First-principles data

amorphous InGaZnO4 of low density (5.24 g/cm³), H atom (nearest O at 0.967 and 2.61 Å; its O has Zn at 1.95 Å (which has 3 O), Zn at 2.07 Å (4 O), In at 2.58 Å (5 O)) at an O vacancy holding two H (charge +1; as one H on metal and a hydroxyl; the missing O was bonded to 1 In, 1 Ga and 1 Zn; nearest metals Ga at 1.7 Å, Zn at 2.0 Å, Zn at 2.9 Å, In at 3.0 Å and In at 3.6 Å) by DFT-r2SCAN (remark: a learned potential made the glass) → local s spin magnetization inside the PAW sphere 0.000 electrons
amorphous oxide of Ga and Zn in the atomic ratio 1:5, Ga atom (neighbours O at 1.83, 1.85 and 1.87 Å; nearest metal Zn at 2.68 Å; 1.53 Å from the defect) with the most spin in its sphere at an O vacancy (charge +1; the missing O was bonded to 1 Ga and 3 Zn; nearest metals Ga at 1.5 Å, Zn at 1.9 Å, Zn at 2.2 Å, Zn at 2.3 Å and Zn at 3.4 Å) by LAK on r2SCAN geometries (remark: a learned potential made the glass; this form is never the stable one in HSE06) → local s spin magnetization inside the PAW sphere 0.058 electrons, p spin population ρp inside the atom's PAW sphere 0.098 electrons, d component of the site-projected spin magnetisation (PAW sphere) 0.011 electrons
amorphous In-Ga-Zn oxide (In:Ga:Zn = 2:1:1), O atom (neighbours Ga at 1.86 Å (which has 4 O), Ga at 1.93 Å (5 O), In at 2.20 Å (4 O); 3.37 Å from the defect) at an O vacancy (charge +1; the missing O was bonded to 2 In and 1 Ga; nearest metals In at 2.0 Å, In at 2.1 Å, Ga at 2.8 Å, Zn at 3.7 Å and Ga at 3.8 Å) by HSE06 on r2SCAN geometries (remark: a learned potential made the glass; this form is never the stable one in HSE06) → local s spin magnetization inside the PAW sphere 0.005 electrons, p spin population ρp inside the atom's PAW sphere 0.049 electrons
amorphous In-Ga-Zn-O (In:Ga:Zn = 1:1:2), In atom (neighbours O at 2.11, 2.11, 2.19, 2.23 and 2.32 Å; nearest metal Zn at 2.95 Å; 2.37 Å from the defect) at an O vacancy (charge +1; the missing O was bonded to 3 In and 1 Zn; nearest metals In at 2.0 Å, Zn at 2.0 Å, In at 2.4 Å, In at 2.8 Å and Zn at 3.7 Å) by DFT-r2SCAN (remark: a learned potential made the glass; this form is never the stable one in HSE06) → local s spin magnetization inside the PAW sphere 0.011 electrons, p spin population ρp inside the atom's PAW sphere 0.009 electrons, d component of the site-projected spin magnetisation (PAW sphere) 0.003 electrons